* α-cristobalite SiO2(101) with 4.9 Si-CH3 per nm², band of the umbrella of CH3 bonded to Si (8 modes per cell), 1.6 nm² cell: PBEsol (remark: not checked against measurements) IR intensity per cell with the field normal to the surface 170 km/mol